First-principles data

formula	symmetry	functional	bulk elastic modulus [GPa]
SrZnOTe	Cmc2_1, orthorhombic	GGA-PBEsol	52
cubic Ca2Sn	Fm-3m	GGA-PBEsol	33
Cu2GaAlSeS3	P1	GGA-PBEsol	85
ordered Rb0.5K0.5AuSe0.5S0.5	Amm2, orthorhombic	GGA-PBEsol	14